At the MACE-MPA-0 (machine-learned potential) level, In6SbAs5 (Cm) shows a V/N of 31.0 A^3/atom.
At the r2SCAN level, tetragonal C3Hf2V2 (I4/mmm, #139) shows a V/N of 12.1 A^3/atom.
According to r2SCAN+SOC, rhombohedral AlCV2 (R-3m, #166) has a V/N of 12.1 A^3/atom.
At the PET-OMat-S (machine-learned potential) level, IrB (P63/mmc) shows a V/N of 10.6 A^3/atom.